- tetragonal CuGa₂LiSe₄ in No. 82, uniaxial strain ε = +1.5% along [110]: HISS theoretical band gap 2.5 eV
- rhombohedral HgTe₄Zn₃ in No. 160: DFT-HSE06 theoretical band gap 1.2 eV
- hexagonal Mg₃O₄Zn in No. 187: rSCAN theoretical band gap 3.0 eV
- orthorhombic BiIn₃O₇ in No. 63: DFT-r2SCAN theoretical band gap 0.4 eV
- cubic CdO₄Rh₂ in No. 227: PBEsol+DMFT theoretical band gap 2.0 eV
- hexagonal BCaPt₃ in No. 187: WC+SOC theoretical band gap 0.0 eV
- orthorhombic AlC₄Hf₂Ta in No. 47: DFT-HSE06 theoretical band gap 0.0 eV
- rhombohedral Bi₂Se₃ in No. 167: DFT (LDA) theoretical band gap 0.5 eV [measured: Bi2Se3 (tetradymite, R-3m): band gap = 0.27 eV (298 K)]
- tetragonal LiRh₂Ti in No. 123: DFT-PBEsol theoretical band gap 0.0 eV
- MnZn3O4 in P-43m: HISS (remark: doubtful) theoretical band gap 2.4 eV
- monoclinic Br₂ClHRb₄ in No. 10, uniaxial strain ε = -1% along [001]: DD-r²SCANH theoretical band gap 6.5 eV
- hexagonal KPZn in No. 194: DFT-r2SCAN theoretical band gap 1.4 eV